La$_5$RuPb$_3$ (space group P6$_3$/mcm); r²SCAN; computed band-gap energy (incl. SOC): 0.00 eV
Cs$_2$NaNdF$_6$ (space group Fm$\bar{3}$m); r²SCAN; cell volume per atom: 19.4 Å^3/atom
BaPdPtGe$_2$ (space group I$\bar{4}$m2); r²SCAN; bare intraband plasma frequency ħω_p: 4.67 eV; lowest principal unscreened plasma frequency: 3.48 eV; lowest bulk plasmon energy: 12.00 eV; quasi-static Q$_{LSPR}$ (−ε$_1$/ε$_2$) at 633 nm: 0.46; solar-weighted absorptance of an optically thick sample: 44 %; visible transmittance T$_{vis}$ at a film thickness of 10 nm: 39 %
Mo$_2$RuSi (space group Immm); r²SCAN; Fermi-level density of states: 0.52 per eV per atom
Nb$_2$IrAu (space group P4/mmm); r²SCAN; interband imaginary permittivity ε″ at 0.5 eV: 60; interband imaginary permittivity ε″ at 0.75 eV: 48; interband imaginary permittivity ε″ at 1 eV: 47; interband imaginary permittivity ε″ at 1.25 eV: 40; interband imaginary permittivity ε″ at 1.5 eV: 27; interband imaginary permittivity ε″ at 2 eV: 23
C$_{20}$H$_{14}$N$_2$O$_2$ (space group P2$_1$/c); r2SCAN+rVV10; main component V$_{zz}$ of the EFG tensor at O: 14.2 ×10²¹ V/m²; EFG asymmetry parameter η at the O site: 0.75; magnitude of C$_Q$(O): 8.79 MHz; maximum oxygen nuclear quadrupole resonance (NQR) frequency: 2.42 MHz; main component V$_{zz}$ of the EFG tensor at N: -8.95 ×10²¹ V/m²; EFG asymmetry parameter η at the N site: 0.16
ordered Ba$_{0.5}$Sr$_{0.5}$ZnGa (space group P$\bar{3}$m1); r²SCAN; total magnetic moment per atom: 0.00 μB/atom
Li$_4$CaP$_2$ (space group R$\bar{3}$m); r²SCAN; effective mass of electrons: 0.47 m₀
Rb$_2$CaV$_2$O$_7$ (space group P2$_1$/c); r²SCAN; electron DOS effective mass: 14 m₀; effective conduction band density of states (300 K): 1.3e+21 cm⁻³; energy separation to the next conduction band: 0.00 eV; effective hole mass: 5.8 m₀; m$_{dh}$*: 5.3 m₀; effective density of states in the valence band at room temperature: 3.1e+20 cm⁻³
Mg$_3$ZnAl (space group C2/m); r²SCAN; magnitude of C$_Q$(Al): 1.36 MHz; maximum aluminum nuclear quadrupole resonance (NQR) frequency: 0.366 MHz
Au$_8$Zn$_2$Ga (space group C2/m); r²SCAN; ω$_p$: 6.63 eV; square root of the mean-square Fermi velocity: 10.4 ×10⁵ m/s; product of electrical resistivity ρ and carrier mean free path λ: 12.3 ×10⁻¹⁶ Ω m²; lowest plasma frequency ω$_p$: 6.10 eV; ħω_p (max): 6.96 eV; ρλ along the most favorable axis: 11.1 ×10⁻¹⁶ Ω m²
Sc$_3$VRu$_4$ (space group P4/mmm); r²SCAN; R(450 nm): 52 %; R(550 nm): 56 %; R(633 nm): 56 %; R(650 nm): 56 %
NbPd2Pt (space group Pmmn); r²SCAN; G: 76.4 GPa; Young's modulus (Y): 206 GPa; negative ratio of transverse to axial strain: 0.35; ρ: 13.5 g/cc; modulus of hydrostatic compression: 228 GPa; universal anisotropy: 0.86
Fr$_2$Rb$_3$F$_6$ (space group C2/m); r²SCAN; magnitude of the spin contribution to the fluorine magnetic moment in the presence of SOC: 0.13 μB; net spin moment with SOC: 0.90 μB per formula unit
Na$_2$HAsO$_4$ (space group P2$_1$); r2SCAN+SOC; SOC-induced valence-band spin splitting: 0.00 meV; conduction-band spin splitting Δ$_c$: 0.00 meV
Ca2Tc3O8 (space group C2/m); r²SCAN; energy offset ΔE to the next same-spin valence band: 0.00 eV